Calculated properties

Compound  Functional  Remark  Segregation energy relative to the equivalent site 5.7 Å below the surface (negative if this site is favored) [eV]
S in place of one Al atom 2.9 Å below the Al-terminated NiAl(100) surface  RPBE on rescaled rev-vdW-DF2 geometries  the same calculation in rev-vdW-DF2 missed its lab check on pure metals; run without spin, though it may be magnetic  -0.59